Computed values

rVV10 predicts that C6Br6 (P21/c) (+1.5% biaxial strain in the (100) plane) has a calculated band gap of 2.1 eV.
DFT (PBEsol) predicts that CdPbS₂ (P4/mmm) has an energy of formation of -0.5 eV per atom.
SevenNet-l3i5 (machine-learned potential) gives Cu₂PtY₃Mg₃ (P-62m) (at 4 GPa) (remark: doubtful: it relaxed to a cell whose proportions differ from the given one's by over 8%) a volume of 20 Å³ per atom.
hybrid DFT (HSE06) gives VSn₂In₃Ca₃O₁₄ (P321) (remark: doubtful) an extinction coefficient at 589 nm of 0.000.
AM05 predicts that Ga₂MgTe₄ (I422) (at 6 GPa) has a density of states within about 0.2 eV of the Fermi level of 0.094 states/eV per atom.
hybrid DFT (HSE06) predicts that cubic spinel Ga₂ZnO₄ (+0.5% biaxial strain in the (001) plane) has a mean electron mass of 0.27 electron masses.
DFT (r2SCAN) gives MoLiPO (Pmma) (on the lattice of LiMnPO) a density of states within about 0.4 eV of the Fermi level of 0.572 states/eV per atom.
DFT (PBEsol) predicts that Cu₂AgFe (I-4m2) has a density of 9.391 g/cm³, a mean distance to the nearest neighbour of 2.618 Å, a lattice constant a of 3.752 Å, a lattice constant c of 7.304 Å and a mean distance from the Ag site to its 12 nearest neighbours of 2.630 Å.
vdW-DF3-opt1 gives Sn₄Cu₂La₃ (C2/m) a density of states within about 0.2 eV of the Fermi level of 0.448 states/eV per atom.
DFT (LDA) predicts that Al₃Co₄Si (P4/mmm) (at 5 GPa) has a density of states within about 0.2 eV of the Fermi level of 0.697 states/eV per atom, a spin polarisation near the Fermi level of 1.32 % and a largest spin moment on one atom of 0.098 μB.
DFT (PBEsol) gives α-WB a density of states within about 0.2 eV of the Fermi level of 0.295 states/eV per atom, a shear modulus (Hill average) of 218.2 GPa, a Young's modulus (Hill average) of 545.0 GPa, an elastic constant C11 of 591.9 GPa, an elastic constant C12 of 244.6 GPa and an elastic constant C13 of 242.1 GPa. In the lab, WB (β, orthorhombic Bf CrB-type, Cmcm) shows a Young's modulus of 608 GPa.
WC gives Ag₃Ir₄W (I4/mmm) a density of states within about 0.2 eV of the Fermi level of 0.959 states/eV per atom.